Formula	Space group	System	Theory	Remark	Result
Ti2GaC MAX phase	P63/mmc, No. 194	vanadium dopant on a gallium site, 12.5% V substitution	r2SCAN	-	DOS near EF (about ±0.4 eV) 0.450 states/eV per atom; spin polarisation near the Fermi level 5.22 %; M_tot per cell 2.998 μB; maximum local spin moment 2.271 μB
trigonal niobium monosulfide (NbS)	P3m1, No. 156	chromium dopant on a niobium site (Cr_Nb), 1 in every 18 substituted	r2SCAN+rVV10	-	DOS near EF (about ±0.4 eV) 0.548 states/eV per atom; spin polarisation near the Fermi level -1.42 %; M_tot per cell 3.475 μB; maximum local spin moment 3.404 μB
Zn7S2Te5	R3m	-	HISS	-	computed maximum gap around the Fermi energy 1.686 eV; computed E_gap (HOMO-LUMO) 1.686 eV; G_VRH 28.38 GPa; VRH-averaged elastic modulus E 73.07 GPa; elastic stiffness constant C11 99.51 GPa; elastic stiffness constant C12 37.61 GPa
rhombohedral CoPd2Ni	R3m, No. 160	-	SOGGA11	-	DOS near EF (about ±0.4 eV) 1.295 states/eV per atom; spin polarisation near the Fermi level -50.10 %; maximum local spin moment 1.842 μB
hexagonal ScRh6As4	P-6m2, No. 187	neutral arsenic-site vacancy (V_As) (6-fold site), 33-atom simulation cell	r2SCAN	doubtful: the average over energy may be far from the value at the Fermi level itself, and can even change the other way	DOS near EF (about ±0.4 eV) 0.479 states/eV per atom
orthorhombic BaCu3O4	Cmmm, No. 65	indium dopant on a copper site (In_Cu) (site 2 of 2), 1 in every 12 substituted	r2SCAN+D4	doubtful: the moment doesn't fit the electron count, so bands are partly filled on this k-mesh	M_tot per cell 3.732 μB; maximum local spin moment 0.554 μB
Cu2CrSe4	-	isolated sheet	HSE06	-	ionization potential 5.45 eV
cubic MgTiPtPd	F-43m, No. 216	-	r2SCAN	-	DOS near EF (about ±0.4 eV) 0.721 states/eV per atom
rhombohedral CuInSn	R-3m, No. 166	neutral hydrogen interstitial defect (H_i), 24-atom cell, μi = μi(pure element)	OFR2	doubtful: it includes the strain energy of another functional's geometry	E_f 0.77 eV
rhombohedral Y3In3TiS8	R-3m, No. 166	neutral hydrogen interstitial defect (H_i), 30-atom cell, μi = μi(pure element)	AM05	doubtful: it includes the strain energy of another functional's geometry	E_f 1.16 eV
(001) monoclinic VRh surface	P2/m, No. 10	19.5 Å thick film	r2SCAN	-	DOS near EF (about ±0.2 eV) 0.860 states/eV per atom
tetragonal Ni2GaO4	I41/amd, No. 141	germanium dopant on a gallium site (Ge_Ga), 1 in every 4 substituted	LDA	-	DOS near EF (about ±0.4 eV) 0.603 states/eV per atom; spin polarisation near the Fermi level 32.49 %; M_tot per cell 13.16 μB; maximum local spin moment 1.278 μB